Computed values

Compound & Case & Functional & Remark & Result \\
\hline
methylated a-SiO2 (SiOCH model) with 2.8 Si-CH3 and 1.4 OH per nm² & reaction Ru(chd)(CO)3 → Ru(chd)(CO)2* + CO (Ru(chd)(CO)3 = tricarbonyl(1,3-cyclohexadiene)ruthenium) at a full inhibitor layer of (dimethylamino)trimethylsilane (bound by SiMe3(NMe2) + H* → SiC3H9* + C2H7N; 0.7 per nm²), surface cell area 1.45 nm², p = 10 Pa & transition-state theory on r2SCAN+rVV10 & not checked against measurements; one patch of a glass that a learned potential made; the slab may have a lower form; with estimated vibrations & Arrhenius activation energy of the reaction from the adsorbed state (250 °C) 1.68 eV; log10 of the prefactor of the reaction from the adsorbed state in s⁻¹ (250 °C) 12.7; log10 of the rate constant of the reaction from the adsorbed state in s⁻¹ (250 °C) -3.5; log10 of the reaction probability per collision (250 °C) -16.6 \\
amorphous Si3N4 bearing 4.3 fluorine atoms and 4.3 NH groups per square nanometer & reaction N-H* + HfCl4 → N-HfCl3* + HCl, surface cell area 1.16 nm², p = 10 Pa & transition-state theory on r2SCAN+rVV10 & this method missed its lab check on sticking probabilities; its edge-sharing tetrahedra may be unusually reactive; one patch of a glass that a learned potential made; the slab has a lower form; with estimated vibrations & Arrhenius activation energy of the reaction from the adsorbed state (250 °C) 1.09 eV; log10 of the prefactor of the reaction from the adsorbed state in s⁻¹ (250 °C) 13.1; log10 of the rate constant of the reaction from the adsorbed state in s⁻¹ (250 °C) 2.6; log10 of the reverse rate constant in s⁻¹ (250 °C) 10.7; log10 of the reaction probability per collision (250 °C) -5.9 \\